According to DD-r2SCANH with spin-orbit coupling, ScIn₃S₆ in I4₁/amd, tetragonal has a calculated energy gap of 2.15 eV. According to r2SCAN, TbPt₄Ag in F4̄3m, cubic has a volume of 17.7 Å³/atom. At the r2SCAN+rVV10 level, Ca₄Sb₂S(100) in I4̄2d, tetragonal shows a specific surface energy of 0.65 J/m2. According to r2SCAN+rVV10, BaV2O6 in C222 has a mass per unit volume of 4.00 g cm⁻³, a formation energy ΔE_cp relative to the most competing phases of -9 meV per atom and a cohesive energy of the solid of 6.11 eV atom⁻¹.